First-principles data

Compound	Space group	System	Functional	Computed gap between filled and empty levels [eV]
Cu₂In₂S₃Te	No. 5	I_S (site 1 of 2), 16.7% I	DFT-LDA	0.000